LaYS2 in #166 was studied in DFT-r2SCAN, where its bulk modulus K equals 91 GPa.
SmCdGa in #189 was studied in DFT-r2SCAN, where its bulk modulus K equals 72 GPa.
Within r2SCAN+U, La2MnFeO6 in P-1 is found to have a bulk modulus K of 169 GPa.
CuNiMn4Se8 in #216 was studied in DFT-r2SCAN, where its bulk modulus K equals 69 GPa.
Sc4CPSe2 in #10 was studied in DFT-r2SCAN, where its bulk modulus K equals 106 GPa.
Within DFT-r2SCAN, ScHf2Zr3N6 in #12 is found to have a bulk modulus K of 261 GPa.
Within DFT-r2SCAN, NaGaO2 in R-3m is found to have a bulk modulus K of 137 GPa.
Ba3Ag2In4 in #12 was studied in DFT-r2SCAN, where its bulk modulus K equals 32 GPa.